Computed values

formula & space group & case & method & result \\
\hline
PbAs₂O₆ & P-31m & at p = 7.5 GPa & PBEsol & calculated energy band gap 2.14 eV \\
wurtsalt ZnZrN2 & P3m1 & - & BLYP & calculated minimum direct band gap 2.501 eV \\